OFR2 gives tetragonal intermetallic Ti$_{6}$CoAg (space group I4/mmm, tetragonal) a calculated band gap of 0.00 eV.
r²SCAN gives trigonal intermetallic Ni$_{5}$Cu$_{7}$ (space group P3m1, trigonal) ((0001) plane strained biaxially by +1.2%) (remark: doubtful: the run may have ended in a false, metastable or unconverged electronic or spin state) a net magnetic moment of 0.19 μB per atom.